According to GGA-PBEsol, Ti2AlN MAX phase (under biaxial strain of -1% in the (0001) plane) has a mean atomic volume of 12.7 Å3/atom. At the r2SCAN+D3(BJ) level, Ga2 Mg2 Se5 (P-3m1) shows a lowest zone-center optical phonon frequency (negative if imaginary) of 28.05 cm-1, a directionally averaged lattice thermal conductivity κL at 300 K of 5.793 W/mK, a κL (⊥ c, 300 K) of 8.159 W/mK, a phonon thermal conductivity along the c-axis at 300 K of 1.062 W/mK and a lattice thermal conductivity (κxx + κyy + κzz)/3 at 300 K with one isotope per element of 5.949 W/mK. At the r²SCAN level, MgFeO4 (Pnc2) (on the lattice of MgRuO4) shows a lowest zone-center optical phonon frequency (negative if imaginary) of -64.31 cm-1. According to PBEsol+D3(BJ)+U, Mg5ZnO6 (P-4m2) has a calculated band gap Eg of 2.67 eV. According to RPA@r2SCAN, Al1 Ga3 N3 P1 (P3m1) has a ΔHf of -0.51 eV atom⁻¹. At the r2SCAN-L level, Cu1 Ga2 Hf1 (P4/mmm) (in the unit cell of TaCuGa2) shows a calculated band gap Eg of 0.00 eV. At the HSE level, Cs2RbKF4 (P2/m) (on the lattice of Cs2RbTlF4) shows a calculated band gap Eg of 7.25 eV. At the GGA-PBEsol level, Cu4TiSe4 (I-42m) shows an electron effective mass of 0.83 m_e. At the PET-MAD-S 1.6 (machine-learned potential) level, Li2 S2 Sc1 Se2 Tl1 (P1) (uniaxial [010] strain of -0.75%) shows a mean atomic volume of 25.0 Å3/atom. At the HSE12 level, B1 Ga3 N4 (P6_3mc) shows a calculated band gap Eg of 4.16 eV. According to PET-OMAD-S (machine-learned potential), In1 La1 N5 Sc3 (Imm2) (remark: without LO-TO splitting) has a highest phonon wavenumber at q = 0 (without LO–TO splitting) of 582 cm-1. At the LDA level, Ge3 Mo2 Si1 (Amm2) shows a calculated band gap Eg of 0.00 eV. At the r2SCAN-L level, Ba2 Ca1 La1 Sb2 (P-4m2) (remark: doubtful: the average over energy may be far from the value at the Fermi level itself, and can even change the other way) shows a density of electronic states g(E) within roughly 0.2 eV on either side of the Fermi level of 1.489 states/eV per atom. At the r²SCAN level, Cs2 F6 K1 Na3 (C2) (remark: without LO-TO splitting) shows a highest phonon wavenumber at q = 0 (without LO–TO splitting) of 355 cm-1. At the AM05 level, Ga1 In3 Lu1 N5 (R3m) shows an electron effective mass of 0.07 m_e. At the GFN1-xTB (tight binding) level, CoSi2 (I4/mcm) (at 1.5 GPa) shows a lowest zone-center optical phonon frequency (negative if imaginary) of 83.52 cm-1.